vdW-DF-cx predicts that Ba2S3 [I41md] (+4.5% uniaxial strain along [001]) has an electron effective mass m* of 0.58 m_0.

RPBE predicts that Na4Ag4Se2TeS [I4mm] (+0.8% uniaxial deformation along [100]) has a theoretical energy gap of 0.51 eV.

PBE+U predicts that CuPVO4 [P21/c] has a unit-cell parameter a of 7.670 Å, a unit cell dimension b of 5.862 Å, a c-axis length of 7.770 Å and a β (conventional cell) of 91.80 deg.

DFT-PBEsol gives Cu2CdTiS4 [I-42m] a V/N of 19.5 Å3/atom.